Simulation summary

We ran r²SCAN+D3(BJ) on tetragonal ZnInGaTe₄ (I4̄, tetragonal) (remark: doubtful: it includes the strain energy of another functional's geometry) and found that its formation energy referenced to the I4̄ phases of ZnIn₂Te₄ and ZnGa₂Te₄ is 2.955 meV/atom.